According to LDA, B6N3AsP2 [Cm] ((001) biaxial strain, ε = +2%) has a density of electronic states g(E) within roughly 0.4 eV on either side of the Fermi level of 0.031 states/eV per atom.